Q: What does rev-vdW-DF2 give for Zn(C2H5)2 adsorbed on Ni(111) (remark: some starts fell apart, so it may be short-lived)?
A: The smallest bond length between Zn of the adsorbate and Ni of the surface is 2.44 Å, the zinc–carbon bond length in the adsorbate is 2.03 Å and the C-C bond length of the adsorbed species is 1.53 Å.